{"formula": "rhombohedral TlBi(SO4)2", "sg": "R-3, no. 148", "xc": "r2SCAN", "average Bader volume per Tl atom [Å3]": 29.7, "average Bader volume per Bi atom [Å3]": 17.7, "average Bader volume per S atom [Å3]": 3.6, "average Bader volume per O atom [Å3]": 16.3}
{"formula": "monoclinic Rb2GeOSeS", "sg": "C2/m, no. 12", "xc": "r2SCAN+rVV10", "average Bader volume per Rb atom [Å3]": 29.6, "average Bader volume per Ge atom [Å3]": 12.2, "average Bader volume per O atom [Å3]": 19.9, "average Bader volume per Se atom [Å3]": 43.9, "average Bader volume per S atom [Å3]": 37.0}
{"formula": "orthorhombic aluminum telluride Al2Te5", "sg": "Cmc2_1, no. 36", "xc": "r2SCAN+rVV10", "average Bader volume per Al atom [Å3]": 8.5, "average Bader volume per Te atom [Å3]": 42.7}
{"formula": "cubic Rb2SeCl6", "sg": "Fm-3m, no. 225", "xc": "r2SCAN+rVV10", "average Bader volume per Rb atom [Å3]": 26.8, "average Bader volume per Se atom [Å3]": 13.3, "average Bader volume per Cl atom [Å3]": 29.5}
{"formula": "monoclinic intermetallic La2RhGa3", "sg": "Cm, no. 8", "xc": "r2SCAN", "average Bader volume per La atom [Å3]": 23.4, "average Bader volume per Rh atom [Å3]": 24.1, "average Bader volume per Ga atom [Å3]": 21.3}
{"formula": "rhombohedral intermetallic Ag6Zn2Al3", "sg": "R-3m, no. 166", "xc": "r2SCAN", "average Bader volume per Ag atom [Å3]": 18.5, "average Bader volume per Zn atom [Å3]": 14.4, "average Bader volume per Al atom [Å3]": 13.1}
{"formula": "monoclinic Sc2Fe2Si2C", "sg": "C2/m, no. 12", "xc": "r2SCAN", "average Bader volume per Sc atom [Å3]": 10.6, "average Bader volume per Fe atom [Å3]": 13.3, "average Bader volume per Si atom [Å3]": 17.5, "average Bader volume per C atom [Å3]": 12.5}
{"formula": "orthorhombic intermetallic Mg3Au3Zn2", "sg": "Immm, no. 71", "xc": "r2SCAN", "average Bader volume per Mg atom [Å3]": 5.8, "average Bader volume per Au atom [Å3]": 28.6, "average Bader volume per Zn atom [Å3]": 15.8}
{"formula": "orthorhombic intermetallic LaBi3", "sg": "Cmcm, no. 63", "xc": "r2SCAN+rVV10", "average Bader volume per La atom [Å3]": 24.5, "average Bader volume per Bi atom [Å3]": 35.0}
{"formula": "tetragonal intermetallic Ti2FeNi", "sg": "P4/mmm, no. 123", "xc": "r2SCAN", "average Bader volume per Ti atom [Å3]": 10.0, "average Bader volume per Fe atom [Å3]": 16.4, "average Bader volume per Ni atom [Å3]": 16.8}
{"formula": "orthorhombic intermetallic BaZnGa", "sg": "Cmce, no. 64", "xc": "r2SCAN", "average Bader volume per Ba atom [Å3]": 30.5, "average Bader volume per Zn atom [Å3]": 26.0, "average Bader volume per Ga atom [Å3]": 29.5}
{"formula": "Sc5MgAl4", "sg": "P4/mmm", "xc": "r2SCAN", "average Bader volume per Sc atom [Å3]": 13.5, "average Bader volume per Mg atom [Å3]": 15.9, "average Bader volume per Al atom [Å3]": 27.6}
{"formula": "Cr3AlC", "sg": "Pm-3m", "xc": "r2SCAN", "average Bader volume per Cr atom [Å3]": 12.2, "average Bader volume per Al atom [Å3]": 14.0, "average Bader volume per C atom [Å3]": 10.7}
{"formula": "monoclinic plutonium tantalum oxide PuTaO6", "sg": "C2/m, no. 12", "xc": "r2SCAN+U", "average Bader volume per Pu atom [Å3]": 13.1, "average Bader volume per Ta atom [Å3]": 9.1, "average Bader volume per O atom [Å3]": 15.4}
{"formula": "orthorhombic intermetallic La3Sc2Ag3", "sg": "Immm, no. 71", "xc": "r2SCAN", "average Bader volume per La atom [Å3]": 26.5, "average Bader volume per Sc atom [Å3]": 20.9, "average Bader volume per Ag atom [Å3]": 31.5}
{"formula": "AgNp2I8", "sg": "C2/m", "xc": "r2SCAN+rVV10", "average Bader volume per Ag atom [Å3]": 20.1, "average Bader volume per Np atom [Å3]": 22.6, "average Bader volume per I atom [Å3]": 43.0}
{"formula": "orthorhombic intermetallic TaNbAu2", "sg": "Cmm2, no. 35", "xc": "r2SCAN", "average Bader volume per Ta atom [Å3]": 16.7, "average Bader volume per Nb atom [Å3]": 15.8, "average Bader volume per Au atom [Å3]": 19.0}
{"formula": "tetragonal cesium mercury bromide Cs4Hg3Br10", "sg": "I4/mmm, no. 139", "xc": "r2SCAN+rVV10", "average Bader volume per Cs atom [Å3]": 39.5, "average Bader volume per Hg atom [Å3]": 20.5, "average Bader volume per Br atom [Å3]": 37.7}
{"formula": "BaAuSn2Ge", "sg": "I4mm", "xc": "r2SCAN", "average Bader volume per Ba atom [Å3]": 27.4, "average Bader volume per Au atom [Å3]": 28.1, "average Bader volume per Sn atom [Å3]": 26.2, "average Bader volume per Ge atom [Å3]": 24.4}
{"formula": "Ta2NiSe7", "sg": "C2/m", "xc": "r2SCAN+rVV10", "average Bader volume per Ni atom [Å3]": 10.9, "average Bader volume per Ta atom [Å3]": 12.8, "average Bader volume per Se atom [Å3]": 25.6}
{"formula": "tetragonal intermetallic MnAuZn2", "sg": "I4/mmm, no. 139", "xc": "r2SCAN", "average Bader volume per Mn atom [Å3]": 12.3, "average Bader volume per Au atom [Å3]": 21.4, "average Bader volume per Zn atom [Å3]": 13.0}
{"formula": "monoclinic PdAsSe3", "sg": "P2_1/m, no. 11", "xc": "r2SCAN+rVV10", "average Bader volume per Pd atom [Å3]": 16.1, "average Bader volume per As atom [Å3]": 17.6, "average Bader volume per Se atom [Å3]": 24.6}
{"formula": "Li2Ag2MgCl6", "sg": "C2/m", "xc": "r2SCAN", "average Bader volume per Li atom [Å3]": 3.7, "average Bader volume per Ag atom [Å3]": 19.4, "average Bader volume per Mg atom [Å3]": 5.5, "average Bader volume per Cl atom [Å3]": 28.8}
{"formula": "rhombohedral intermetallic LaMgAg4Zn2", "sg": "R-3m, no. 166", "xc": "r2SCAN", "average Bader volume per La atom [Å3]": 23.9, "average Bader volume per Mg atom [Å3]": 6.0, "average Bader volume per Ag atom [Å3]": 23.8, "average Bader volume per Zn atom [Å3]": 16.9}
{"formula": "tetragonal intermetallic Mg3Rh4Sn", "sg": "P4/mmm, no. 123", "xc": "r2SCAN", "average Bader volume per Mg atom [Å3]": 5.1, "average Bader volume per Rh atom [Å3]": 22.3, "average Bader volume per Sn atom [Å3]": 16.1}
{"formula": "triclinic C5H5N9", "sg": "P-1, no. 2", "xc": "r2SCAN+rVV10", "average Bader volume per C atom [Å3]": 8.3, "average Bader volume per H atom [Å3]": 4.8, "average Bader volume per N atom [Å3]": 13.3}
{"formula": "RbCo2SbCl8", "sg": "R-3", "xc": "r2SCAN+U+rVV10", "average Bader volume per Rb atom [Å3]": 29.4, "average Bader volume per Co atom [Å3]": 12.9, "average Bader volume per Sb atom [Å3]": 18.5, "average Bader volume per Cl atom [Å3]": 30.3}
{"formula": "tetragonal intermetallic Hf2FePt", "sg": "P4/mmm, no. 123", "xc": "r2SCAN", "average Bader volume per Hf atom [Å3]": 13.8, "average Bader volume per Fe atom [Å3]": 17.4, "average Bader volume per Pt atom [Å3]": 23.2}
{"formula": "orthorhombic intermetallic Cs4NaAu3", "sg": "Pmm2, no. 25", "xc": "r2SCAN", "average Bader volume per Cs atom [Å3]": 46.6, "average Bader volume per Na atom [Å3]": 33.6, "average Bader volume per Au atom [Å3]": 46.8}
{"formula": "monoclinic rubidium lithium thorium oxide Rb2Li2ThO4", "sg": "C2/m, no. 12", "xc": "r2SCAN", "average Bader volume per Rb atom [Å3]": 24.9, "average Bader volume per Li atom [Å3]": 3.0, "average Bader volume per Th atom [Å3]": 18.2, "average Bader volume per O atom [Å3]": 17.8}
{"formula": "cubic intermetallic FeRhIrAl", "sg": "F-43m, no. 216", "xc": "r2SCAN", "average Bader volume per Fe atom [Å3]": 9.5, "average Bader volume per Rh atom [Å3]": 17.7, "average Bader volume per Ir atom [Å3]": 21.7, "average Bader volume per Al atom [Å3]": 4.8}
{"formula": "tetragonal niobium cobalt phosphide Nb4CoP", "sg": "P4/mcc, no. 124", "xc": "r2SCAN", "average Bader volume per Nb atom [Å3]": 15.7, "average Bader volume per Co atom [Å3]": 14.3, "average Bader volume per P atom [Å3]": 16.4}